DFT results

PBE0 with 20% exact exchange predicts that Rb3K5Nb8N16 (space group P-1) (share: 20) has a PBE0 gap (20% EXX) of 3.46 eV.
As measured, NaBiO3 (R-3) has a band gap of 2.62 eV. PBE0 with 20% exact exchange predicts that NaBiO3 (space group Cmcm) (share: 20) has a PBE0 gap (20% EXX) of 2.12 eV.